Simulation summary

HSE06 on r²SCAN geometries gives an O atom (bonded to 3 In and 1 Zn; 3.31 Å from the defect) at an O vacancy (charge 0; the missing O was bonded to 4 In; nearest metals In at 2.2 Å, In at 2.2 Å, In at 2.4 Å, In at 2.4 Å and In at 3.1 Å) in amorphous 4:2:3 indium-gallium-zinc oxide (remark: such values missed their lab check; a learned potential made the glass) a ¹⁷O quadrupole coupling C_Q (eQV_zz/h) of 2.47 MHz.